Calculated properties

| Compound | Symmetry | Theory | E_form [eV/atom] |
|---|---|---|---|
| Th2NiTe | #62 | DFT-PBE | -0.7 |
| Na3AgC4 | #12 | DFT-r2SCAN | 0.3 |
| LuWO2 | #225 | DFT-r2SCAN | -1.0 |
| Li3Mn2Sc3O8 | #156 | r2SCAN+U | -2.9 |